[r²SCAN] tetragonal intermetallic NbPt5Pd2 [I4/mmm]: density of states N(E) averaged over approximately EF ± 0.2 eV = 0.901 states/eV per atom
[HSE06] hexagonal Hf6CoSe2 (hafnium cobalt selenide) [P-62m]: atomic volume = 18.6 Å3/atom
[PBEsol+D3(BJ)] rhombohedral GaIn3Se3Te [R3m] (remark: doubtful: the gap is so narrow that the bands may be inverted): electron effective mass = 0.07 m_0
[r²SCAN] monoclinic InBiS2 (indium bismuth sulfide) [C2/m]: density of states N(E) averaged over approximately EF ± 0.2 eV = 0.134 states/eV per atom